Within LC-ωPBE, an N atom with a dangling bond and two back bonds to Si near the boundary between nitridated SiO₂ and the (001) Si substrate (1.9 Å into the amorphous SiO2 from interface 2, total charge 0, reaction: N• + H2 → N-H + H) (remark: one path at one site in one model; not checked against measurements) is found to have a ΔE_rxn (separated reactants → separated products) of -0.72 eV.

Within DFT-r2SCAN, a Si dangling bond (backed by two N and one O) near the interface of Si2N2O on Si(001) (3.4 Å into the amorphous Si2N2O from interface 2, total charge 0, reaction: Si• + H2 → Si-H + H) (remark: one path at one site in one model; not checked against measurements) is found to have a ΔE_rxn (separated reactants → separated products) of 0.98 eV.